{"formula": "orthorhombic F3 O1 V1", "sg": "#29", "xc": "r²SCAN+rVV10", "electron effective mass along a [mₑ]": 4.4}